DFT (r2SCAN) run on tetragonal Sr-Pt-Au-Zn compound Sr2PtAuZn12 [I4/mmm] finished: bulk modulus = 67 GPa
DFT (PBEsol) run on cubic InTlH6 (indium thallium hydride) [Fm-3m] finished: density of states within about 0.2 eV of the Fermi level = 0.150 states/eV per atom, shear modulus (Hill average) = 21.36 GPa, Young's modulus (Hill average) = 55.29 GPa, Poisson's ratio (Hill average) = 0.294, longitudinal speed of sound in a polycrystal = 3.959 km/s, transverse speed of sound in a polycrystal = 2.138 km/s
hybrid DFT (HSE06) run on tetragonal HfAc2N2S2 [I4/mmm], under uniaxial strain of -1.5% in the [001] direction finished: calculated smallest direct gap = 2.081 eV, hole mass (harmonic mean over directions) = 0.375 m_e, energy relative to the unstrained cell = 2.426 meV/atom, uniaxial stress, positive in tension = -2.590 GPa
hybrid DFT (HSE06) run on rhombohedral NaScSn2O6 (sodium scandium tin oxide) [R3] finished: calculated band gap = 4.04 eV
DFT (LDA) run on W3NbS2Se4Te2 [P3m1] (remark: doubtful: it includes the strain energy of another functional's geometry) finished: energy of formation = -0.61 eV per atom
PET-MAD-S 1.6 (machine-learned potential) run on tetragonal Y2Ga2Ti2N (yttrium gallium titanium nitride) [I4/mmm] finished: volume = 22.5 Å³ per atom
PET-OMat-S (machine-learned potential) run on trigonal Ru-Al-Ni compound RuAl4Ni5 [P3m1] finished: energy of formation = -0.06 eV per atom
DFT (r2SCAN) run on delafossite CuLaO2 [R-3m], (11-20) biaxial strain, ε∥ = +3%, ε⊥ = 0 (remark: doubtful) finished: hole mass (harmonic mean over directions) = 2.213 m_e
HSE06+D3(BJ) run on hexagonal ruthenium(III) iodide [P63/mcm], under +1.5% shear between [0001] and [1-100] (remark: doubtful: the cells may be in different spin or electronic states, so their differences needn't come from the stated change) finished: density of states within about 0.2 eV of the Fermi level = 0.160 states/eV per atom
r²SCAN+D3(BJ) run on hexagonal CHF3 [P63], at 3 GPa finished: mean electron mass = 2.57 electron masses
DFT (r2SCAN) run on triclinic Co-Ni-Al compound CoNiAl12 [P-1], +2.4% strain along the [001] axis, no transverse cell relaxation finished: mean distance to the nearest neighbour = 2.535 Å, shortest distance from Al to its first shell of neighbours = 2.460 Å, longest distance from Al to its first shell of neighbours = 3.046 Å
SevenNet-0 (machine-learned potential) run on Ir5Co [Cmmm] finished: bulk modulus = 306 GPa
hybrid DFT (HSE06) run on Ca2HfTiO6 [P4/mcc] finished: energy relative to the I4/m order = 11.75 meV/atom
HISS run on tetragonal Ca2MgPt4Ge3 (calcium magnesium platinum germanide) [P-4m2], (110) plane strained biaxially by -2% finished: calculated band gap = 0.00 eV
mBEEF run on Zr2MnZn [P4/mmm], at 5 GPa finished: volume = 16.5 Å³ per atom
DFT (r2SCAN) run on trigonal Au-Cd-Sn-Bi compound AuCd2SnBi [P3m1] finished: density = 9.378 g/cm³, mean distance to the nearest neighbour = 2.883 Å, lattice constant a = 4.485 Å, lattice constant c = 7.619 Å, mean distance from the Cd site to its first shell of neighbours = 2.950 Å
r²SCAN+D3(BJ) run on triclinic C16H15 [P-1], at 0.5 GPa finished: lowest optical phonon at the zone centre (negative if imaginary) = 51.29 cm⁻¹
DFT (LDA) run on triclinic C5H9NO6S [P-1], under uniaxial strain of +3% in the [001] direction (remark: doubtful) finished: hole mass (harmonic mean over directions) = 6.967 m_e
SCAN run on TiIr3SiGe [P-6m2] finished: density of states within about 0.2 eV of the Fermi level = 0.796 states/eV per atom
DD-r²SCANH run on orthorhombic VNO2Cl6 [Cmmm] finished: calculated band gap = 2.06 eV
AM05 run on YHf2N3 [I4/mmm] finished: calculated band gap = 0.00 eV
DFT (PBEsol) run on FrKMnF5 [Pmmm], +3.6% shear strain between [001] and [100] (remark: doubtful) finished: mean electron mass = 8.59 electron masses
DFT (r2SCAN) run on monoclinic La2YIn3S6 (lanthanum yttrium indium sulfide) [C2/m] finished: volume = 27.9 Å³ per atom
r²SCAN+SOC run on monoclinic TaNb2MoC4 (tantalum niobium molybdenum carbide) [Cm] finished: density of states within about 0.2 eV of the Fermi level = 0.265 states/eV per atom
hybrid DFT (HSE06) run on tetragonal Ca-Mg-Ag-Al compound Ca2MgAg4Al3 [P-4m2], in the unit cell of Ca2MgAg4Ga3 finished: calculated band gap = 0.00 eV
DFT (LDA) run on monoclinic sulfur [C2/c] finished: mean electron mass = 0.30 electron masses
rev-vdW-DF2 run on tungsten finished: density of states within about 0.2 eV of the Fermi level = 0.466 states/eV per atom, mean Fermi velocity = 7.976 10⁵ m/s
DFT (r2SCAN) run on monoclinic Hg2Cd4SeTe5 [Cm] finished: volume = 34.3 Å³ per atom
DFT (LDA) run on orthorhombic bromosilane [Cmc21] finished: volume = 14.8 Å³ per atom
hybrid DFT (HSE06) run on trigonal Sn2WS2Se4 [P3m1], at 3 GPa finished: calculated band gap = 0.00 eV
TPSS run on B8 aluminum arsenide, under uniaxial strain of +1% in the [0001] direction finished: calculated band gap = 0.00 eV [measured: unstrained AlAs (phase not stated): band gap 2.2 eV (at 0 or 4 K)]
DFT (r2SCAN) run on orthorhombic BaBi2S4 (barium bismuth sulfide) [Cmcm], in the unit cell of SrBi2S4 finished: onset of strong absorption (10 per μm) = 2.237 eV, reflectance at 589 nm = 36.64 %, refractive index at 589 nm = 4.041, refractive index at 193 nm = 1.423, extinction coefficient at 193 nm = 1.555